According to PET-MAD-S 1.6 (machine-learned potential), RuPt (space group R-3m) (-0.5% biaxial strain in the (0001) plane) has an atomic volume of 14 Å3/atom.
At the revPBE level, NaLaS2 (space group R-3m) (in the NaLuS2 lattice) shows a computed minimum vertical band gap of 2.315 eV.
According to HSE06@PBE, scheelite SrWO4 (space group I41/a) (at 10 GPa) has a computed minimum vertical band gap of 6.338 eV.
At the DFT (PBE) level, Sn2GeC (space group P-4m2) (-1% biaxial strain in the (001) plane) (remark: doubtful) shows an average DOS within approximately ±0.2 eV of the Fermi level of 0.225 states/eV per atom.
At the DFT (PBEsol) level, L12 NbCo3 (space group Pm-3m) shows an atomic volume of 12 Å3/atom.
At the DFT (PBE) level, MgGd2Ge2 (space group P4/mbm) (uniaxial strain ∥ [001]: +1.5%, transverse dimensions constant) shows a computed band gap of 0.0 eV.
At the DFT-LDA level, GeSb2Te4 (space group R3m) shows a lowest zone-centre optic mode frequency (negative when imaginary) of 41.00 1/cm.
At the r2SCAN meta-GGA level, Au (space group Fm-3m) shows an average DOS within approximately ±0.2 eV of the Fermi level of 0.271 states/eV per atom, a mean Fermi speed of 14.23 10⁵ m/s, an arithmetic mean of the Voigt and Reuss shear moduli of 19.13 GPa, a Young's modulus (Voigt–Reuss–Hill average) of 55.13 GPa, an elastic stiffness c11 of 170.5 GPa and an elastic stiffness c12 of 147.8 GPa. When it is measured, the shear modulus is 27.6 GPa (fcc, 293 K), the Young's modulus is 78 GPa (fcc), the C11 is 186 GPa (fcc) and the C12 is 157 GPa (fcc).
At the PBE+D3(BJ) level, AlCu2InO4 (space group P-3m1) (remark: without LO-TO splitting) shows a top zone-centre optical mode of 740 1/cm.
At the PET-MAD-S 1.6 (machine-learned potential) level, Sc6GaC2Bi (space group P4/mmm) shows an elastic stiffness c44 of 64.36 GPa.
According to rev-vdW-DF2, PdNi5Sn2 (space group Pmm2) (sheared by +2.25% between the [100] and [010] axes) has an average DOS within approximately ±0.2 eV of the Fermi level of 0.671 states/eV per atom, an elastic strain energy of 1.334 meV atom⁻¹ and a shear stress of 1.396 GPa.
At the r2SCAN meta-GGA level, WTiRu2O8 (space group P2/m) (under uniaxial strain of -1.5% in the [001] direction) shows an average DOS within approximately ±0.4 eV of the Fermi level of 0.527 states/eV per atom, an elastic strain energy of 1.090 meV atom⁻¹ and an axial stress under uniaxial loading (tensile positive) of -1.738 GPa.